Simulation summary

According to HSE06 on r2SCAN geometries, a Zn atom (bonded to 4 O; 2.97 Å from the defect) at an O vacancy holding one H (charge -1; as H on metal; the missing O was bonded to 1 In, 1 Ga and 1 Zn; nearest metals Zn at 1.8 Å, In at 2.4 Å, Ga at 2.8 Å, In at 2.9 Å and Zn at 3.0 Å) in low-density a-InGaZnO<sub>4</sub> (ρ = 5.53 g/cm³) (remark: such values missed their lab check; a learned potential made the glass; metals trap two of the electrons, and in HSE06 such forms are almost never as stable as charge +1; includes a lasting rearrangement of the glass) has a quadrupole coupling C_Q of ⁶⁷Zn of 6.6 MHz.